Computed values

Task: estimate the r2SCAN result for Co₇Ge₃ (No. 12).
Answer: E_form 0.01 eV per atom

Q: What does r2SCAN give for Au₂Al₃Si₅ (No. 15)?
A: The E_form is -0.18 eV per atom.

Task: estimate the r2SCAN+rVV10 result for Ti₂SiN₄ (No. 51).
Answer: E_form -1.55 eV per atom

Q: What does r2SCAN give for Ru₃Ir (No. 166)?
A: The E_form is -0.02 eV per atom.